Computed values

aqueous-phase [VF(OH)2(H2O)3], octahedral, triplet
functional: B3LYP-D4/C-PCM with 12 explicit outer waters
d_avg(V–F): 1.970 Å
average V–O(hydroxide) bond length: 1.917 Å
mean bond length ⟨V–O_w⟩: 2.135 Å
number of hydrogen bonds donated to outer-sphere water molecules: 7
number of H-bonds accepted by the solute from the outer waters: 7